Computed values

DFT-PBE run on Mo2N in R-3m, (10-11) surface, 7.3 Å film (remark: doubtful: it includes the strain energy of another functional's geometry) finished: surface energy = 2.22 J/m2